DFT results

| crystal | symmetry | system | method | remark | calculated band gap [eV] |
|---|---|---|---|---|---|
| Zn$_{2}$PBr | - | sheet, two layers, parallel, Br over Zn | PBE+D3(BJ) | doubtful: the gap is so narrow that the bands may be crossed or inverted | 0.09 |
| LaTaO4 | C2/c | - | HSE06@PBE | - | 5.94 |